Calculated properties

Compound & Space group & System & Functional & Remark & Result \\
\hline
ferroelectric orthorhombic HfO$_2$ & - & Ar in an interstitial position & G₀W₀@r²SCAN + r²SCAN relaxation energies & the carriers may be the host's own; a lower state may be missing; a charge may not be stable; the host's gap may be too narrow; the carriers probably lie mostly on the host's atoms; not converged with the cell's size; not checked against measurements & (-/0) charge transition level above the VBM 5.45 eV; (2-/-) charge transition level above the VBM 5.13 eV \\
InGaZnO4 & P2/m & Li on Zn's site next to Sn on In's site, with its cations ordered, in its lowest form at each charge & HSE06 hybrid DFT & the pair may not be bound; not checked against measurements & (+/2+) charge transition level above the VBM 0.16 eV; d(E$_T$ − E$_V$)/dp, +2/+1 level -29 meV/GPa; rate of change with pressure of E$_C$ − E$_T$ for the (+2/+1) level 52 meV/GPa \\
zircon (ZrSiO$_4$) & - & Ti on the Zr site & r²SCAN with HSE06 band edges & less sure for a partly filled d or f shell; the carriers may be the host's own; a charge may not be stable; the host's gap may be too narrow; this method missed its lab check & (2-/-) charge transition level above the VBM 6.10 eV; (2-/-) charge transition level below the CBM 0.34 eV \\
bixbyite In$_2$O$_3$ & - & S on the O site, total magnetization (μB): 0 for q = +4, 1 for q = +3, metastable minimum for q = +4 & r2SCAN meta-GGA & the same atoms are lower as another defect; one charge is never the lowest (negative U); one charge would lose its carrier to a band; this method missed its lab check & (3+/4+) charge transition level above the VBM -0.52 eV; (3+/4+) charge transition level below the CBM 2.18 eV \\
In_N defect in a freestanding h-BN monolayer & - & - & r²SCAN+rVV10 & such values missed their lab check & (0/+) charge transition level above the VBM 1.25 eV; vacuum-aligned ε(+1/0) -4.79 eV; (-/0) charge transition level above the VBM 4.22 eV; vacuum-aligned ε(0/-1) -1.82 eV \\
CaF$_2$ & Fm$\bar{3}$m & La on the Ca site, minimum-energy configuration at every charge state & DD-r²SCAN & not checked against measurements & (0/+) charge transition level above the VBM 11.01 eV; d(E$_T$ − E$_V$)/dp, +1/0 level 16 meV/GPa; rate of change with pressure of E$_C$ − E$_T$ for the (+1/0) level 55 meV/GPa \\
2H-MoS2 & P63/mmc & Ce on Mo's site & HSE06 hybrid DFT & less sure for a partly filled d or f shell; not checked against measurements & (2-/-) charge transition level above the VBM 0.72 eV; (2-/-) charge transition level below the CBM 0.73 eV \\
rutile TiO$_2$ & - & Se on the O site & r²SCAN with HSE06 band edges & an unsure finite-size correction; the host's gap is unsure & (4+/6+) charge transition level above the VBM 2.03 eV; (4+/6+) charge transition level below the CBM 1.34 eV \\
interstitial O in amorphous In-Ga-O with an In/Ga atomic ratio of 1/5 & - & at a site where it rests at charge 0 as a peroxide ion, with O bonded to Ga at 1.96 Å, Ga at 1.98 Å, and O bonded to In at 2.06 Å, In at 2.26 Å & r2SCAN meta-GGA & a learned potential made the glass; not checked against measurements, and a related check on crystals missed; one site in one model & (2-/0) charge transition level above the VBM 0.72 eV \\
nitrogen-on-oxygen substitutional defect in amorphous indium-gallium-zinc oxide (In:Ga:Zn molar ratio of 1:4:1) & - & averaged over sites & HSE06 hybrid DFT & a learned potential made the glass; not checked against measurements, and a related check on crystals missed & (-/+) charge transition level above the VBM 1.89 eV \\
monoclinic As$_2$Se$_3$ & - & Mg on the As site, 4e Wyckoff site, 3 Se neighbours, mean distance 2.42 Å & HSE06 hybrid DFT & not checked against measurements & (-/+) charge transition level above the VBM 0.68 eV; (-/+) charge transition level below the CBM 1.37 eV \\
zinc-blende GeSi & F-43m & Ag on Ge's site & G₀W₀@r²SCAN + r²SCAN relaxation energies & less sure for a partly filled d or f shell; not converged with the cell's size; not checked against measurements & (-/0) charge transition level above the VBM 0.65 eV \\
Si2N2O & Cmc21 & vacancy of Si, net spin 1 μB at charge -1 and 0 μB at charge -2, in a metastable form at charge -2 & HISS & one charge is never the lowest (negative U); this method missed its lab check & (2-/-) charge transition level above the VBM 3.10 eV; (2-/-) charge transition level below the CBM 4.33 eV \\
C & Fd-3m & Sc on C's site, in its lowest form at each charge & HSE06 hybrid DFT & - & (-/0) charge transition level above the VBM 2.05 eV; d(E$_T$ − E$_V$)/dp, 0/-1 level 5 meV/GPa; rate of change with pressure of E$_C$ − E$_T$ for the (0/-1) level 0 meV/GPa \\
GaAs & - & vacant Ga site, spin-polarized, total moment 3 μB at charge state 0 and 2 μB at charge state -1 & r2SCAN meta-GGA & the spin is unsure; this method missed its lab check & (-/0) charge transition level above the VBM 0.03 eV; (-/0) charge transition level below the CBM 0.93 eV \\
2H-MoTe$_2$ & - & Ti on the Mo site & HSE06 hybrid DFT & less sure for a partly filled d or f shell; this method missed its lab check & (-/0) charge transition level above the VBM 0.35 eV; (-/0) charge transition level below the CBM 0.86 eV; (2-/-) charge transition level above the VBM 0.73 eV; (2-/-) charge transition level below the CBM 0.48 eV \\
4H-SiC & - & vacant Si site paired with P on the C site, h site of Si, k site of C, net magnetization 0 μB in the -1 charge state and 1 μB in the -2 charge state, -2 charge state in a metastable structure & r2SCAN meta-GGA & the same atoms are lower as another defect; this method missed its lab check & (2-/-) charge transition level above the VBM 2.16 eV; (2-/-) charge transition level below the CBM 0.44 eV \\
wurtzite CdS & - & B on the S site & G₀W₀@r²SCAN + r²SCAN+rVV10 relaxation energies & not converged with the cell's size; not checked against measurements & (+/3+) charge transition level above the VBM 0.94 eV \\
Pb2ZrTiO6 & R3m & interstitial W & DD-RSH-CAM & a lower state may be missing; spin-orbit coupling matters here, and is left out; less sure for a partly filled d or f shell; this method missed its lab check & (2-/+) charge transition level above the VBM 3.49 eV; (2-/+) charge transition level below the CBM 0.90 eV \\
AlSb & - & Zr on the Al site & G₀W₀@r²SCAN + r²SCAN+rVV10 relaxation energies & spin-orbit coupling matters here, and is left out; less sure for a partly filled d or f shell; not converged with the cell's size; not checked against measurements & (0/+) charge transition level above the VBM 1.10 eV \\
MgO & Fm-3m & Bi on Mg's site & r²SCAN with HSE06 band edges & spin-orbit coupling matters here, and is left out; an unsure finite-size correction; the host's gap may be too narrow & (2+/3+) charge transition level above the VBM 1.31 eV; (2+/3+) charge transition level below the CBM 5.23 eV; (+/2+) charge transition level above the VBM 1.69 eV; (+/2+) charge transition level below the CBM 4.85 eV \\
baddeleyite (ZrO$_2$) & - & Al on the Zr site & DD-RSH-CAM & this method missed its lab check & (-/+) charge transition level above the VBM 2.08 eV; (-/+) charge transition level below the CBM 4.21 eV \\
rhombohedral AlF$_3$ & - & Sb on the Al site & DD-RSH-CAM & the host's gap may be too wide & (4-/3-) charge transition level above the VBM 14.36 eV; (4-/3-) charge transition level below the CBM 1.15 eV \\
wurtzite AlN & P63mc & B on Al's site next to C on N's site, in its lowest form at each charge & DD-r²SCAN & not checked against measurements & (0/2+) charge transition level above the VBM 1.54 eV; d(E$_T$ − E$_V$)/dp, +2/0 level -17 meV/GPa; rate of change with pressure of E$_C$ − E$_T$ for the (+2/0) level 61 meV/GPa \\